DFT results

DFT (r2SCAN) run on magnesium aluminium oxide spinel [Fd-3m, no. 227], Ti(i) finished: nearest-neighbour distance dNN of Ti (neighbour: O), charge +4 = 1.87 Å, nearest-neighbour distance dNN of Ti (neighbour: O), charge +3 = 2.02 Å, nearest-neighbour distance dNN of Ti (neighbour: O), charge +2 = 2.11 Å, nearest-neighbour distance dNN of Ti (neighbour: O), charge +1 = 2.08 Å, nearest-neighbour distance dNN of Ti (neighbour: O), charge 0 = 1.88 Å
DD-RSH-CAM run on zirconium(IV) silicate [I4_1/amd, no. 141], Ti(i) finished: nearest-neighbour distance dNN of Ti (neighbour: O), charge +4 = 1.72 Å, nearest-neighbour distance dNN of Ti (neighbour: O), charge +3 = 1.97 Å, nearest-neighbour distance dNN of Ti (neighbour: O), charge +2 = 2.02 Å, nearest-neighbour distance dNN of Ti (neighbour: O), charge +1 = 2.05 Å, nearest-neighbour distance dNN of Ti (neighbour: O), charge 0 = 2.04 Å, nearest-neighbour distance dNN of Ti (neighbour: O), charge -2 = 2.02 Å